DFT results

ScZrCu2 (P4/mmm), (110) surface, 9.0 Å film | GGA-PBEsol | mean distance to the nearest neighbour: 2.640 Å | distance between the film's outermost nuclei: 7.165 Å | shortest distance between two atoms: 2.629 Å
c-BP (110), 9.6 Å film | GGA-PBEsol | electron affinity: 5.17 eV
Tc (Fm-3m), (001) surface, 11.6 Å film | PBE+rVV10L | density of states within about 0.2 eV of the Fermi level: 1.219 states/eV per atom
Pt1 S2 Se2 Sn1 (P2/m, monoclinic), nanosheet, 2 layers | rev-vdW-DF2 | electron effective mass: 0.74 m_e
Bi2 Se1 Te2 (R-3m, rhombohedral), nanosheet, 2 layers | PBE+D3(BJ) | ionization potential: 5.05 eV
Al4 As2 P1 Sb1 (11-20) (R3m, rhombohedral), 8.1 Å film | GGA-PBEsol | surface energy: 0.70 J/m2
CdMnBrCl3, sheet | GGA-PBEsol | magnetic moment: 0.83 μB/atom
Al2 O7 Si2 (001) (C2/c, monoclinic), 8.8 Å film | HSE06@PBE | electron affinity: 1.72 eV
ordered Sn0.5Ge0.5O2 (Cmmm, orthorhombic) | MACE-MPA-0 (machine-learned potential) | volume: 11.1 Å³/atom
Ge2 O8 Si1 Sn1 (P2, monoclinic), neutral V_Ge defect (site 2 of 2), 24-atom cell | r²SCAN | net spin moment of the cell: 4 μB | largest spin moment on one atom: 0.681 μB
Cl4 Pd1 Pt1, nanosheet | DFT-LDA (remark: doubtful) | electron affinity: 5.21 eV
Mo4S5SeTe2 (Cm) | rev-vdW-DF2 | volume: 20.2 Å³/atom
Hf1 O4 Si1 (100) (Pmn2_1, orthorhombic), 7.5 Å film | r²SCAN | computed smallest direct gap: 4.037 eV
Mg3Zn2O5 (R-3m), neutral Zn-on-Mg antisite (site 1 of 2), 40-atom cell, from the pure elements | DFT-LDA (remark: doubtful: it includes the strain energy of another functional's geometry) | formation energy: 2.74 eV
Cd1 Te1, film with its surfaces parallel to the (10-10) planes, about 12 Å thick, with Se for the outermost Te | GGA-PBE | electron affinity: 4.16 eV
Al3 As7 Ga4 (Cm, monoclinic), neutral V_As defect (site 4 of 7), 28-atom cell, from the pure elements | DFT-LDA | formation energy: 3.20 eV
Al1 Cd1 Ga1 S4 (P2, monoclinic), Sb_Cd defect (site 2 of 2), 1 in 4 | MACE-MPA-0 (machine-learned potential) | substitution energy: 2.21 eV
fluorite-type PtGa2 (Fm-3m, cubic), neutral Pt_i defect, 24-atom cell, Pt-rich | r²SCAN (remark: doubtful) | formation energy: -0.28 eV
cubic V3Si, As_Si defect, 12.5% As | GGA-PBE (remark: doubtful) | density of states within about 0.4 eV of the Fermi level: 1.109 states/eV per atom
La2Y2ScAl3O12 (P-4) | GGA-PBE (remark: doubtful: it includes the strain energy of another functional's geometry) | formation energy: -3.27 eV/atom
CuPt-ordered InAlP2 (R3m), (11-20) surface, 8.0 Å film | GGA-PBEsol | ionization potential: 5.55 eV
Nb1 Ru2 Ti1 (Fm-3m, cubic), Mo_Ti defect, 12.5% Mo | GGA-PBE | net spin moment of the cell: 0.562 μB | largest spin moment on one atom: 0.152 μB
AuCu5, (001) film, about 13 Å thick ({111} on the underlying cubic axes), with Zn for the outermost Cu | WC (remark: doubtful) | density of states within about 0.2 eV of the Fermi level: 0.360 states/eV per atom
ZnGeN2 (R3m) | GGA-PBEsol | bulk modulus: 166 GPa
Mg2CdZnTe4 (Cm) | WC | computed widest gap near the Fermi level: 1.486 eV | computed gap between filled and empty levels: 1.486 eV
Bi1 Se2 Tl1 (R-3m, rhombohedral) | MACE-MPA-0 (machine-learned potential) | volume: 31.1 Å³/atom
Bi1 Sb1 Te4 (C2/m, monoclinic) | GGA-PBEsol | density of states within about 0.2 eV of the Fermi level: 0.572 states/eV per atom
ordered PdTe0.5Se1.5 (P2_1, monoclinic) | PET-OMat-S (machine-learned potential) (remark: without LO-TO splitting) | highest zone-center phonon: 192 cm-1
ordered In0.75Al0.25As (R3m, rhombohedral), neutral As_In defect (site 3 of 3), 32-atom cell, from the pure elements | PET-OMAD-S (machine-learned potential) | formation energy: 1.52 eV
PtCoO2 (R-3m), (11-20) surface, 4.3 Å film | r2SCAN+rVV10 | work function: 4.84 eV
Mo1 Re1 S4 (Pm, monoclinic), nanosheet, 1 layer | r2SCAN+SOC (remark: doubtful: it includes the strain energy of another functional's geometry) | formation energy: -0.66 eV/atom
GaBP2 (R3m), (11-20) surface, 3.5 Å film | MACE-MPA-0+D3(BJ) (machine-learned potential) | surface energy: 0.79 J/m2